First-principles data

[HSE] RbCO3 [C2/c]: calculated least direct gap = 6.82 eV, calculated band gap with spin-orbit coupling = 6.80 eV
[r2SCAN+rVV10] Y2SmRb3Se6 [C2/m] (remark: 4f levels left out): calculated least direct gap = 2.69 eV
[HSE] sodium trifluoromanganate [R3c]: calculated least direct gap = 5.16 eV
[r2SCAN+rVV10] Np2AgTl3S6 [C2/m]: calculated least direct gap = 0.89 eV, calculated band gap with spin-orbit coupling = 0.76 eV
[HSE] GaAm2SbO7 [Imma]: calculated least direct gap = 2.21 eV
[HSE] Ca2TeI2 [P-3m1]: calculated least direct gap = 4.12 eV, calculated band gap with spin-orbit coupling = 3.04 eV, calculated least direct gap with spin-orbit coupling = 3.99 eV
[HSE] BeCs2Br4 [P21/m]: calculated least direct gap = 5.75 eV, calculated band gap with spin-orbit coupling = 5.66 eV
[HSE] C13H16ClN3O2S [P-1]: calculated least direct gap = 4.24 eV, calculated band gap with spin-orbit coupling = 4.16 eV
[r2SCAN+U+rVV10] NiRb2Br2Cl4 [I4/mmm]: calculated least direct gap = 0.34 eV
[r²SCAN] ReGd2O5 [P4/n]: calculated least direct gap = 1.16 eV, calculated band gap with spin-orbit coupling = 1.03 eV
[HSE] MgKCsF4 [I4mm]: calculated least direct gap = 8.25 eV, calculated band gap with spin-orbit coupling = 7.92 eV
[r2SCAN+U] InCe2Br8 [C2/m]: calculated least direct gap = 0.46 eV
[HSE] CdCs2O2 [C2/m]: calculated least direct gap = 2.84 eV, calculated band gap with spin-orbit coupling = 2.73 eV
[HSE] RhTaS4 [Pmn21]: calculated least direct gap = 1.03 eV, calculated band gap with spin-orbit coupling = 0.99 eV, calculated least direct gap with spin-orbit coupling = 1.02 eV
[HSE] palladium(IV) fluoride [Fdd2]: calculated least direct gap = 2.98 eV, calculated band gap with spin-orbit coupling = 2.98 eV
[HSE] ZnAg2CeF8 [P-1]: calculated least direct gap = 1.90 eV, calculated band gap with spin-orbit coupling = 1.74 eV, calculated least direct gap with spin-orbit coupling = 1.74 eV